Calculated properties

Formula, System, Functional, Remark, "lg θeq for molecular adsorption at 250 °C, with no reactions considered"
amorphous TiO2 with 4.1 OH/nm², "bis(ethylcyclopentadienyl)ruthenium adsorbed on a full inhibitor layer of acetylacetone (enol) (bound by Hacac + OH* → C5H7O2* + H2O; 2.0 per nm²), 1.46 nm² supercell, gas pressure 10 Pa", transition-state theory on rev-vdW-DF2//r2SCAN+rVV10, not checked against measurements; one patch of a glass that a learned potential made; with estimated vibrations, -6.0
bare TiN(100), "RuO4 adsorbed on a full inhibitor layer of ethanethiol (bound by EtSH → C2H5S* + ½ H2; 5.0 per nm²), 1.78 nm² cell, gas at 10 Pa", transition-state theory on optB88-vdW//r2SCAN+rVV10, "not checked against measurements; the adsorbed precursor is ionized, so this holds only at about one per cell; with estimated vibrations", -5.2
"Ru (0001), bare", "bis(ethylcyclopentadienyl)ruthenium adsorbed on a full inhibitor layer of trimethoxy(propyl)silane (bound by Si(nPr)(OMe)3 → SiC6H15O3* + ½ H2; 1.9 per nm²), less one molecule per cell,, 1.57 nm² supercell, gas pressure 10 Pa", transition-state theory on rev-vdW-DF2//r2SCAN+rVV10, not checked against measurements; with estimated vibrations, -3.5
amorphous SiO2 with 4.1 OH per nm², "(cyclopentadienyl)tris(dimethylamido)hafnium adsorbed on a full inhibitor layer of benzotriazole (bound by benzotriazole + OH* → C6H4N3* + H2O; 2.1 per nm²), less one molecule per cell,, 1.45 nm² cell, gas at 10 Pa", transition-state theory on ωB97M-V//r2SCAN+rVV10, not checked against measurements; one patch of a glass that a learned potential made; the reference layer relaxed to a lower form; the slab has a lower form; with estimated vibrations, -5.5